Computed values

compound  symmetry  system  theory  remark  maximum local spin moment [μB]
ferrous pyrophosphate  C2/m  (010) surface plane, 12.0 Å thin film  DFT (r2SCAN)  -  3.703
PtSrBa  F4̄3m  copper dopant on a platinum site, substituted fraction x = 1/8  r2SCANh  -  0.046
CrRbSe₂  P3̄m1  (112̄0) surface plane, 3.8 Å thin film  mBEEF  -  3.256
Ruddlesden–Popper Ti₂Sr₃O₇  -  rhenium dopant on a strontium site (9-fold site), substituted fraction x = 1/12  DFT (r2SCAN)  doubtful: two programs disagree under PBEsol  0.491
MnMgRb₂F₆  P4/mmm  -  rSCAN  not the ground state  4.614
Fe3Co2Pt  P-3m1  (10-10) surface, 10.5 Å film  DFT (r2SCAN)  doubtful: the result may have an error that comes from the set-up or the analysis  3.322
lead diselenide  I4/mcm  vanadium dopant on a lead site, 6.25% V doping  hybrid DFT (HSE06)  -  2.482
FeNa₂Se₂  Ibam  -  DFT-PBEsol  not the ground state  3.192
H2MnSeO5  C2/c  -  DFT (r2SCAN)  not the ground state  4.364
Gd₂SCl₄  C2/c  (001) surface plane, 10.3 Å thin film  HISS  -  7.003
VCaF₅  C2/c  -  DFT-PBEsol  -  1.582
post-perovskite sodium zinc fluoride  Cmcm  neutral missing sodium atom, calculated in a cell of 30 atoms  DFT (r2SCAN)  -  0.067
europium(II) hydride  Pnma  (001) surface plane, 6.9 Å thin film  BEEF-vdW  -  6.653
MgMnF4  C2/c  (010) surface, 10.8 Å film  DFT (r2SCAN)  -  4.418
CoC₄N₂H₄Cl₂  Cmmm  2D sheet, thickness 1 layer  rVV10  -  0.880
weberite strontium pyroantimonate  -  neutral missing antimony atom (site 1 of 2), calculated in a cell of 44 atoms  DFT-PBEsol  doubtful: two programs disagree under PBEsol  0.919
Co₂Cu₄SiGeO₁₀  Cm  -  hybrid DFT (HSE06)  doubtful  2.710
clinopyroxene CoSrGe₂O₆  -  (001) surface plane, 10.5 Å thin film  hybrid DFT (HSE06)  doubtful: the result may have an error that comes from the set-up or the analysis  2.701
Si2CN4  Pc  Nb substituting for Si, 1 in 8  DFT (r2SCAN)  doubtful  0.499
Zn₂Hg₄Cd₆SbSe₁₁  Cm  -  optPBE-vdW  doubtful: the moment doesn't fit the electron count, so bands are partly filled on this k-mesh  0.121
sodium iron trifluoride  Pnma  (100) surface plane, 5.7 Å thin film  hybrid DFT (HSE06)  doubtful: the result may have an error that comes from the set-up or the analysis  3.491
VHfO₄  Pmmm  -  hybrid DFT (HSE06)  -  0.939
cotunnite-type manganese(II) fluoride  Pnma  (001) surface plane, 3.4 Å thin film  HSEsol  not the ground state  4.414
Ru₂VSi  P4/mmm  -  DFT-PBEsol  -  0.481